A Rh_{Y} center in trigonal FOY was studied in DFT-r2SCAN, where its shortest Rh–O bond length, q = -1 equals 1.97 Å, its displacement of Rh from the lattice site in charge state -1 equals 1.00 Å, its shortest Rh–O bond length, q = -2 equals 2.03 Å, its displacement of Rh from the lattice site in charge state -2 equals 1.19 Å, its shortest Rh–O bond length, q = -3 equals 2.09 Å and its displacement of Rh from the lattice site in charge state -3 equals 1.18 Å.

Within DD-RSH-CAM, a Rh_{Mg} center in Al2MgO4 spinel (space group Fd-3m, No. 227) is found to have a shortest Rh–O bond length, q = +3 of 1.80 Å, a displacement of Rh from the lattice site in charge state +3 of 0.00 Å, a shortest Rh–O bond length, q = +2 of 1.87 Å, a displacement of Rh from the lattice site in charge state +2 of 0.07 Å, a shortest Rh–O bond length, q = +1 of 1.99 Å and a displacement of Rh from the lattice site in charge state +1 of 0.00 Å.